First-principles data

Crystal & Symmetry & System & Theory & Remark & Bulk modulus [GPa] \\
\hline
NiAl₅ & #164 & - & r²SCAN & - & 107 \\
BaSn7P10 & P1 & - & PET-MAD-S 1.6+D3(BJ) (machine-learned potential) & - & 37 \\
Cr3MnO8 & Cm & - & PET-OMat-S (machine-learned potential) & - & 131 \\
ordered Cs₂SeTe₀.₅S₁.₅ & #9 & P1 ordering, 62% unlike pairs & PET-MAD-S 1.6 (machine-learned potential) & - & 12 \\
Ba2RuZnN & P4/mmm & - & r²SCAN & - & 60 \\
Zr₂CuAs₂ & #194 & - & HSE06 & - & 131 \\
BaMg₂As₂O₈ & #148 & - & SevenNet-0 (machine-learned potential) & - & 56 \\
HfNb₄ & #12 & - & PBEsol & - & 163 \\
Mo₃Fe & #223 & - & PET-OMat-S (machine-learned potential) & - & 194 \\
PdAg & #11 & with the lattice vectors of AuAg & MACE-MPA-0 (machine-learned potential) & - & 71 \\
Co4PdCu & P-6 & - & r²SCAN & - & 198 \\
InSeO₃H & #2 & - & SevenNet-0 (machine-learned potential) & - & 32 \\
NbNi₃ & #166 & - & SevenNet-l3i5 (machine-learned potential) & - & 211 \\
NaTlHg₂Sb₂ & #164 & - & vdW-DF2 & - & 19 \\
ordered Hf₀.₅Ti₀.₅Pd₂ & #51 & - & PET-OMat-S (machine-learned potential) & doubtful: it relaxed to a cell whose proportions differ from the given one's by over 8% & 157 \\
AuSnBi & R-3m & - & rVV10 & - & 59 \\